DFT results

Calculations on ZrIrGa2 in Cmcm, #63 with DFT-PBEsol (remark: without LO-TO splitting) yield a highest zone-center phonon of 248 cm-1. Calculations on Lu substituting for Ca (12-fold site) in Ca3Au2Zn2Sb4 in P-3m1 (1 in 9) with r2SCAN+SOC (remark: doubtful: it includes the strain energy of another functional's geometry) yield a substitution energy of 1.19 eV. With HISS+SOC, we obtain for HfZrO in P3m1 a theoretical band gap of 0.00 eV. Calculations on Hf5Mn4Ru(110) in P4/mmm, #123 (slab thickness = 4.4 Å) with DFT-HSE06 (remark: doubtful: it includes the strain energy of another functional's geometry) yield a surface energy of 1.69 J/m2.